First-principles data

A gallium-for-arsenic substitution (GaAs) in Ni2CaSiAs [No. 107] (1 in every 5 substituted) was studied in MS-PBEl, where its mean density of states in a window of roughly ±0.4 eV centred on EF equals 0.586 states/eV per atom.
Within SOGGA, GeSi8C [No. 44] is found to have a mean density of states in a window of roughly ±0.4 eV centred on EF of 0.082 states/eV per atom.
Within r2SCAN-L, a neutral Si-on-Ni antisite in Hf2NiSi3 [Fmmm] (36-atom cell) is found to have a mean density of states in a window of roughly ±0.4 eV centred on EF of 0.327 states/eV per atom.
Within HSE, a neutral rhodium vacancy (VRh) (site 2 of 4) in Rh9IrTi2 [No. 123] (48-atom host supercell) is found to have a mean density of states in a window of roughly ±0.4 eV centred on EF of 0.626 states/eV per atom.